DFT results

crystal & case & method & remark & result \\
\hline
H/Si(111) surface, H-covered everywhere but the reaction site & reaction H2O(g) → OH* + H* (dissociative adsorption) at two neighbouring top atoms (bare Si and bare Si), surface supercell of 1.15 nm² & r2SCAN+rVV10 & - & R(O-Si) in the transition-state geometry, new bond 1.83 angstrom; R(H-Si) in the transition-state geometry, new bond 2.01 angstrom; transition-state interatomic distance of the O–H bond broken in the reaction 1.16 angstrom; lower bound on ν$_{imag}$ at the transition state 688 cm⁻¹ \\
NH$_{2}$/NH-terminated amorphous Si$_{3}$N$_{4}$ (4.3 NH$_{2}$/nm², 4.3 NH/nm²) & reaction Mo(CO)6 → MoC6O6(NH2)* (in which the surface's Si-N bond parts, with what it took from the surface in brackets), supercell area of 1.16 nm² & r2SCAN+rVV10 & one patch of a glass that a learned potential made; the slab has a lower form & O–Si separation at the saddle point for the bond that forms 1.87 angstrom; C–N separation at the saddle point for the bond that forms 1.46 angstrom; Si–N separation at the saddle point for the bond that breaks 2.18 angstrom; lower bound on ν$_{imag}$ of the transition state 187 cm⁻¹ \\
a-SiO$_{2}$ carrying 1.4 free OH nm⁻² & ligand transfer O* + Htfac → O-H* + tfac* (tfac = trifluoroacetylacetonate), which hands tfac to a top Si atom (originally bonded to 4 O), cell area 1.45 nm² & r2SCAN+rVV10 & one patch of a glass that a learned potential made; the site is in a strained three-membered ring; the surface is metastable, as it has a lower form & interatomic O-Si distance in the activated complex (bond made by the reaction) 1.77 angstrom; interatomic H-O distance in the activated complex (bond made by the reaction) 1.03 angstrom; hydrogen-oxygen distance in the transition-state geometry, for the bond that breaks 1.50 angstrom; minimum possible magnitude of the TS imaginary frequency 75 cm⁻¹ \\